Computed values

Calculations on Cd2(PO4)F (space group C2/c) with r2SCAN meta-GGA yield a nearest-neighbour P–O distance of 1.54 Å, a nearest-neighbour Cd–O distance of 2.22 Å and a nearest-neighbour Cd–F distance of 2.28 Å.
With r2SCAN meta-GGA, we obtain for Y2Sn3Sb (space group I41/amd) a shortest Sn–Sn bond length of 2.91 Å, a nearest-neighbour Sn–Sb distance of 3.08 Å and a nearest-neighbour Y–Sn distance of 3.18 Å.